DFT results

Pd in place of one Si atom 4.6 Å below the Si/Ti-terminated C54-TiSi2(131) surface, axes a < b < c
functional: rev-vdW-DF2
height h of Pd above the top atoms of the bare surface: -4.49 Å
off-centre displacement of the palladium atom: 0.09 Å
nearest-neighbor Pd–Si distance: 2.53 Å
nearest-neighbor Pd–Ti distance: 2.63 Å
q_Bader(Pd): -0.90 e
greatest distance moved by a host atom: 0.13 Å

Pd in place of one Ni atom 2.1 Å below the Al/Ni-terminated NiAl(110) surface
functional: rev-vdW-DF2
height h of Pd above the top atoms of the bare surface: -2.11 Å
off-centre displacement of the palladium atom: 0.03 Å
nearest-neighbor Pd–Al distance: 2.54 Å
nearest-neighbor Pd–Ni distance: 2.82 Å
q_Bader(Pd): -1.93 e
greatest distance moved by a host atom: 0.12 Å

Pd substituting for one Si atom at a depth of 0.4 Å in Si-terminated TaSi2(10-12)
functional: rev-vdW-DF2
height h of Pd above the top atoms of the bare surface: -0.17 Å
off-centre displacement of the palladium atom: 0.22 Å
nearest-neighbor Pd–Si distance: 2.56 Å
nearest-neighbor Pd–Ta distance: 2.73 Å
q_Bader(Pd): -0.58 e
greatest distance moved by a host atom: 0.13 Å

Pd_Rh defect 2.2 Å below the Rh(111) surface
functional: rev-vdW-DF2
height h of Pd above the top atoms of the bare surface: -2.16 Å
off-centre displacement of the palladium atom: 0.01 Å
nearest-neighbor Pd–Rh distance: 2.69 Å
q_Bader(Pd): -0.05 e
greatest distance moved by a host atom: 0.03 Å